DFT results

- D022 Ni3W, (110) face, no spin: r²SCAN work function φ 4.86 eV
- NbO48Sr8Ta15 [#1], (11-1) face: r²SCAN γ_surf 1.11 J m⁻²
- CuHgInTe3 [#21]: r2SCAN+rVV10 theoretical band gap 0.12 eV
- Cu2GeS2Te [#44], iron replacing copper: the study of a defect (r2SCAN, along one configuration coordinate) defect luminescence FWHM at 300 K 0.20 eV, defect electron-phonon coupling strength (Huang-Rhys S) 5.1
- GeTiY [#139]: r2SCAN+rVV10 enthalpy of formation -0.83 eV atom⁻¹
- HfAg [Cmcm]: r²SCAN cell volume per atom 19.7 Å³ per atom
- Cu2MgSnTe4 [#121]: r²SCAN density ρ 5.40 g/cm^3, energy relative to competing phases 23 meV/atom, atomization energy per atom 3.11 eV atom⁻¹
- Pd3S4 [#227]: r²SCAN shear modulus of elasticity 28 GPa, tensile modulus 79 GPa
- Mg3Ni2Ti [#227], (111) face: r²SCAN Ead (intact CH4, r2SCAN) -0.21 eV
- AgCdInSe3 [Cc]: r2SCAN+rVV10 magnetic moment per atom 0.00 μB per atom
- Ag2C2O6Zn [#148]: HSE enthalpy of formation -1.09 eV atom⁻¹
- CaHfIr2 [#123]: GGA-PBEsol shear modulus of elasticity 65 GPa, tensile modulus 168 GPa
- Au9Ca2Zn3 [#21], neutral zinc monovacancy, Zn-rich: r²SCAN energy of formation 1.18 eV
- sodium metazirconate [#12], (10-1) face: r²SCAN ionization potential 5.16 eV
- Sr8As5I [I-4]: r2SCAN+rVV10 shear modulus of elasticity 25 GPa, tensile modulus 61 GPa
- As3SbSn2Zn2 [#5], (11-1) face: r2SCAN+rVV10 γ_surf 0.74 J m⁻²
- Hg4SSe3 [#115]: r2SCAN+rVV10 area fraction of {001} facets in the Wulff shape 23.3 %
- CaF4Mg [#15]: r²SCAN density ρ 3.18 g/cm^3, energy relative to competing phases 36 meV/atom, atomization energy per atom 5.22 eV atom⁻¹
- anti-K2NiF4-type Bi2Ca4O, (001) face: r2SCAN+rVV10 γ_surf 0.53 J m⁻²
- HfCrAl6 [P4/mmm]: r²SCAN magnetic moment per atom 0.00 μB per atom
- silver titanium phosphate [#167], no spin: HSE theoretical band gap 3.88 eV
- AgCdCuS4Si [#82]: an optimally tuned hybrid (PBE-based) tuned short-range exact-exchange mixing parameter 28.3 %, ⟨r²⟩ − ⟨r⟩² of the Wannier function used for tuning 2.15 Å²
- Ni3ScZn9 [#12]: r²SCAN cell volume per atom 13.7 Å³ per atom
- Se3SnTm4 [#139]: r²SCAN density ρ 8.82 g/cm^3, energy relative to competing phases 21 meV/atom, electronic density of states at the Fermi level N(EF) 0.31 per eV per atom